Computed values

- HfCuGe [I4/mmm, tetragonal], positive charge carriers (holes): HSE06 + SOC Seebeck coefficient at 900 K and a carrier concentration of 1e+18 cm⁻³ -3 μV K⁻¹, Seebeck coefficient at 900 K and a carrier concentration of 1e+19 cm⁻³ -3 μV K⁻¹, Seebeck coefficient at 900 K and a carrier concentration of 1e+20 cm⁻³ -3 μV K⁻¹, Seebeck coefficient at 900 K and a carrier concentration of 1e+21 cm⁻³ -3 μV K⁻¹
- K2Al2O3F2 [C2/m], electrons: r²SCAN + SOC Seebeck coefficient at 900 K and a carrier concentration of 1e+18 cm⁻³ -548 μV K⁻¹, Seebeck coefficient at 900 K and a carrier concentration of 1e+19 cm⁻³ -351 μV K⁻¹, Seebeck coefficient at 900 K and a carrier concentration of 1e+20 cm⁻³ -167 μV K⁻¹
- Y2ZnO4 [C2/m, monoclinic], positive charge carriers (holes): HSE06 + SOC Seebeck coefficient at 900 K and a carrier concentration of 1e+18 cm⁻³ 754 μV K⁻¹, Seebeck coefficient at 900 K and a carrier concentration of 1e+19 cm⁻³ 556 μV K⁻¹, Seebeck coefficient at 900 K and a carrier concentration of 1e+20 cm⁻³ 359 μV K⁻¹, Seebeck coefficient at 900 K and a carrier concentration of 1e+21 cm⁻³ 180 μV K⁻¹
- Ba(ClO4)2 [Fddd], electrons: r²SCAN + SOC Seebeck coefficient at 900 K and a carrier concentration of 1e+18 cm⁻³ -747 μV K⁻¹, Seebeck coefficient at 900 K and a carrier concentration of 1e+19 cm⁻³ -549 μV K⁻¹, Seebeck coefficient at 900 K and a carrier concentration of 1e+20 cm⁻³ -357 μV K⁻¹, Seebeck coefficient at 900 K and a carrier concentration of 1e+21 cm⁻³ -189 μV K⁻¹
- CaNb2O6 [Pbcn], electrons: HSE06 + SOC (remark: The electrons are so heavy that they may hop rather than move in bands, which the calculation assumes) Seebeck coefficient at 900 K and a carrier concentration of 1e+18 cm⁻³ -864 μV K⁻¹, Seebeck coefficient at 900 K and a carrier concentration of 1e+19 cm⁻³ -666 μV K⁻¹, Seebeck coefficient at 900 K and a carrier concentration of 1e+20 cm⁻³ -467 μV K⁻¹, Seebeck coefficient at 900 K and a carrier concentration of 1e+21 cm⁻³ -267 μV K⁻¹
- Ba3GeS5 [Pnma, orthorhombic], positive charge carriers (holes): r²SCAN + SOC Seebeck coefficient at 900 K and a carrier concentration of 1e+18 cm⁻³ 765 μV K⁻¹, Seebeck coefficient at 900 K and a carrier concentration of 1e+19 cm⁻³ 567 μV K⁻¹, Seebeck coefficient at 900 K and a carrier concentration of 1e+20 cm⁻³ 368 μV K⁻¹, Seebeck coefficient at 900 K and a carrier concentration of 1e+21 cm⁻³ 172 μV K⁻¹
- C3H4AgN3 [Pna2_1, orthorhombic], CB electrons: r²SCAN + SOC Seebeck coefficient at 900 K and a carrier concentration of 1e+18 cm⁻³ -729 μV K⁻¹, Seebeck coefficient at 900 K and a carrier concentration of 1e+19 cm⁻³ -531 μV K⁻¹, Seebeck coefficient at 900 K and a carrier concentration of 1e+20 cm⁻³ -336 μV K⁻¹, Seebeck coefficient at 900 K and a carrier concentration of 1e+21 cm⁻³ -153 μV K⁻¹
- Sr2BiGaO6 [I4/m], holes: r²SCAN + SOC (remark: The undoped crystal's own electrons and holes change the coefficient by 10 μV/K or more up to 10¹⁹ per cm³ at 900 K, and the second set's often at heavier doping and lower temperature too. Those values hang on the gap, and on giving electrons and holes the same relaxation time. r2SCAN usually makes a gap too narrow. HSE06 gives these bands a gap of 1.80 eV) Seebeck coefficient at 900 K and a carrier concentration of 1e+18 cm⁻³ 109 μV K⁻¹, Seebeck coefficient at 900 K and a carrier concentration of 1e+19 cm⁻³ 629 μV K⁻¹, Seebeck coefficient at 900 K and a carrier concentration of 1e+20 cm⁻³ 448 μV K⁻¹, Seebeck coefficient at 900 K and a carrier concentration of 1e+21 cm⁻³ 251 μV K⁻¹
- ZnTi(SO4)3 [R3c, rhombohedral], positive charge carriers (holes): HSE06 + SOC (remark: The holes are so heavy that they may hop rather than move in bands, which the calculation assumes) Seebeck coefficient at 900 K and a carrier concentration of 1e+18 cm⁻³ 873 μV K⁻¹, Seebeck coefficient at 900 K and a carrier concentration of 1e+19 cm⁻³ 675 μV K⁻¹, Seebeck coefficient at 900 K and a carrier concentration of 1e+20 cm⁻³ 476 μV K⁻¹, Seebeck coefficient at 900 K and a carrier concentration of 1e+21 cm⁻³ 276 μV K⁻¹
- Ba2SeO5 [I4mm, tetragonal], positive charge carriers (holes): r²SCAN + SOC (remark: The holes are so heavy that they may hop rather than move in bands, which the calculation assumes) Seebeck coefficient at 900 K and a carrier concentration of 1e+18 cm⁻³ 819 μV K⁻¹, Seebeck coefficient at 900 K and a carrier concentration of 1e+19 cm⁻³ 621 μV K⁻¹, Seebeck coefficient at 900 K and a carrier concentration of 1e+20 cm⁻³ 422 μV K⁻¹, Seebeck coefficient at 900 K and a carrier concentration of 1e+21 cm⁻³ 222 μV K⁻¹
- HfPtSi [Pnma], electrons: HSE06 + SOC Seebeck coefficient at 900 K and a carrier concentration of 1e+18 cm⁻³ -19 μV K⁻¹, Seebeck coefficient at 900 K and a carrier concentration of 1e+19 cm⁻³ -21 μV K⁻¹, Seebeck coefficient at 900 K and a carrier concentration of 1e+20 cm⁻³ -35 μV K⁻¹, Seebeck coefficient at 900 K and a carrier concentration of 1e+21 cm⁻³ -62 μV K⁻¹
- barium zirconium borate [R-3c, rhombohedral], positive charge carriers (holes): r²SCAN + SOC Seebeck coefficient at 900 K and a carrier concentration of 1e+18 cm⁻³ 779 μV K⁻¹, Seebeck coefficient at 900 K and a carrier concentration of 1e+19 cm⁻³ 581 μV K⁻¹, Seebeck coefficient at 900 K and a carrier concentration of 1e+20 cm⁻³ 383 μV K⁻¹, Seebeck coefficient at 900 K and a carrier concentration of 1e+21 cm⁻³ 191 μV K⁻¹
- LiBaP [P63/mmc], electrons: HSE06 + SOC Seebeck coefficient at 900 K and a carrier concentration of 1e+18 cm⁻³ -687 μV K⁻¹, Seebeck coefficient at 900 K and a carrier concentration of 1e+19 cm⁻³ -489 μV K⁻¹, Seebeck coefficient at 900 K and a carrier concentration of 1e+20 cm⁻³ -295 μV K⁻¹, Seebeck coefficient at 900 K and a carrier concentration of 1e+21 cm⁻³ -130 μV K⁻¹
- SrCu2SiSe4 [I222], holes: HSE06 + SOC Seebeck coefficient at 900 K and a carrier concentration of 1e+18 cm⁻³ 526 μV K⁻¹, Seebeck coefficient at 900 K and a carrier concentration of 1e+19 cm⁻³ 330 μV K⁻¹, Seebeck coefficient at 900 K and a carrier concentration of 1e+20 cm⁻³ 151 μV K⁻¹
- MgGaAlSe4 [I-4], holes: r²SCAN + SOC Seebeck coefficient at 900 K and a carrier concentration of 1e+18 cm⁻³ 796 μV K⁻¹, Seebeck coefficient at 900 K and a carrier concentration of 1e+19 cm⁻³ 598 μV K⁻¹, Seebeck coefficient at 900 K and a carrier concentration of 1e+20 cm⁻³ 400 μV K⁻¹, Seebeck coefficient at 900 K and a carrier concentration of 1e+21 cm⁻³ 209 μV K⁻¹
- tungsten digermanide [Pnma, orthorhombic], CB electrons: HSE06 + SOC Seebeck coefficient at 900 K and a carrier concentration of 1e+18 cm⁻³ 6 μV K⁻¹, Seebeck coefficient at 900 K and a carrier concentration of 1e+19 cm⁻³ 5 μV K⁻¹, Seebeck coefficient at 900 K and a carrier concentration of 1e+20 cm⁻³ -1 μV K⁻¹, Seebeck coefficient at 900 K and a carrier concentration of 1e+21 cm⁻³ -51 μV K⁻¹